crystal & symmetry & theory & result \\
\hline
Ce$_3$In & Pm$\bar{3}$m, No. 221 & r2SCAN meta-GGA & density of states N(E) averaged over approximately E$_F$ ± 0.2 eV 1.709 states/eV per atom; avg. Fermi velocity v$_F$ 1.587 10⁵ m/s; DOS spin polarization near E$_F$ 51.13 %; max. atomic spin moment m$_s$ 1.066 μB \\
LiLaAg$_4$Ge$_4$ & P4mm, No. 99 & DFT (PBE) & density of states N(E) averaged over approximately E$_F$ ± 0.2 eV 0.433 states/eV per atom \\
PbSiSe$_3$ & R3m, No. 160 & DFT (PBE) & density of states N(E) averaged over approximately E$_F$ ± 0.2 eV 0.230 states/eV per atom \\
TiNbS$_4$ & P3m1, No. 156 & PBE+D3(BJ) & density of states N(E) averaged over approximately E$_F$ ± 0.2 eV 0.404 states/eV per atom \\